Calculations on a defect pair of a N-on-O substitution and a N-on-O substitution in bixbyite Y2O3 with HSE06 hybrid DFT yield an E(+3/+2) - E_VBM of 1.65 eV, an E_CBM - E(+3/+2) of 4.01 eV, an E(+2/+1) - E_VBM of 3.04 eV, an E_CBM - E(+2/+1) of 2.62 eV, an E(+1/-2) - E_VBM of 3.24 eV and an E_CBM - E(+1/-2) of 2.42 eV. With r²SCAN with HSE06 band edges, we obtain for a Mg-on-Lu substitution in M'-TaLuO4 in P2/c, no. 13 (remark: further charges may be stable) an E(0/-1) - E_VBM of 0.88 eV and an E_CBM - E(0/-1) of 4.87 eV. Calculations on a Te vacancy defect in BeZnTe2 in Pmn2_1, no. 31 (site 2a at 0 0.1 0.38) with r²SCAN+rVV10 with HSE06 band edges (remark: further charges may be stable) yield an E(+2/0) - E_VBM of 0.34 eV, an E_CBM - E(+2/0) of 2.23 eV, an E(0/-2) - E_VBM of 1.61 eV and an E_CBM - E(0/-2) of 0.97 eV. Calculations on Mg on Ga's site in GaAlN2 in Pmc21 with r²SCAN with HSE06 band edges (remark: further charges may be stable) yield an E(0/-1) - E_VBM of 0.79 eV and an E_CBM - E(0/-1) of 3.59 eV. Calculations on a Se-on-Br substitution in C12H18Br4 in Cc, no. 9 (site 4a at 0.29 0.46 0.64) with HSE06 hybrid DFT yield an E(+1/0) - E_VBM of 0.08 eV, an E_CBM - E(+1/0) of 5.28 eV, an E(0/-1) - E_VBM of 2.95 eV and an E_CBM - E(0/-1) of 2.41 eV. Calculations on interstitial Na in NaZnPO4 in P21/c with DD-RSH-CAM (remark: further charges may be stable) yield an E(+1/0) - E_VBM of 8.48 eV and an E_CBM - E(+1/0) of 0.52 eV. Calculations on a Fe-on-Mo substitution in 2H-MoSe2 in P6_3/mmc, no. 194 with HSE06 hybrid DFT (remark: The perfect crystal gains by a distortion that a defect or a carrier set off in another calculation, so it is probably unstable at 0 K, and these numbers are for the undistorted form) yield an E(+1/0) - E_VBM of 0.26 eV, an E_CBM - E(+1/0) of 1.22 eV, an E(0/-1) - E_VBM of 0.81 eV, an E_CBM - E(0/-1) of 0.67 eV, an E(-1/-2) - E_VBM of 0.99 eV and an E_CBM - E(-1/-2) of 0.49 eV. Calculations on Si vacancy in SnSiSe3 in P21/c with HSE06 hybrid DFT (remark: further charges may be stable) yield an E(+2/0) - E_VBM of 0.29 eV, an E_CBM - E(+2/0) of 1.92 eV, an E(0/-2) - E_VBM of 0.51 eV, an E_CBM - E(0/-2) of 1.70 eV, an E(-2/-4) - E_VBM of 1.78 eV and an E_CBM - E(-2/-4) of 0.43 eV. Calculations on N on Te's site next to a vacancy of Zn in ZnTe in F-43m with r2SCAN meta-GGA (remark: N_Te–v_Zn can rearrange into a lower defect) yield an E(-1/-2) - E_VBM of 0.30 eV and an E(-2/-3) - E_VBM of 1.19 eV. With r2SCAN meta-GGA, we obtain for a defect pair of a Sr-on-La substitution and a F-on-O substitution in A-La2O3 an E(0/-2) - E_VBM of 4.32 eV. Calculations on a Sn-on-In substitution in wolframite-type VInO4 in P2/c, no. 13 with HSE06 hybrid DFT (remark: further charges may be stable) yield an E(+1/0) - E_VBM of 2.22 eV and an E_CBM - E(+1/0) of 0.82 eV. Calculations on a F-on-O substitution in thortveitite (Sc2Si2O7) in C2/m, no. 12 (site 8j at 0.24 0.16 0.21) with r²SCAN with HSE06 band edges yield an E(+1/0) - E_VBM of 5.16 eV and an E_CBM - E(+1/0) of 1.23 eV. Calculations on a Ni-on-Al substitution in ordered AgAlTe0.5S1.5 in C2, no. 5 with DD-RSH-CAM yield an E(+1/0) - E_VBM of 0.22 eV, an E_CBM - E(+1/0) of 2.89 eV, an E(0/-1) - E_VBM of 0.47 eV and an E_CBM - E(0/-1) of 2.63 eV. With r²SCAN with HSE06 band edges, we obtain for a F-on-S substitution in ordered ZnSe0.8S0.2 in R3m, no. 160 an E(+1/-1) - E_VBM of 1.93 eV and an E_CBM - E(+1/-1) of 0.52 eV. With r²SCAN with HSE06 band edges, we obtain for a Pb-on-Zr antisite in Ti2ZrPb3O9 in Pmm2, no. 25 an E(0/-2) - E_VBM of 1.89 eV and an E_CBM - E(0/-2) of 1.50 eV. Calculations on F on S's site in Ag2HgGeTe2S2 in C2 with r²SCAN+rVV10 with HSE06 band edges yield an E(+1/0) - E_VBM of 0.85 eV and an E_CBM - E(+1/0) of 0.01 eV.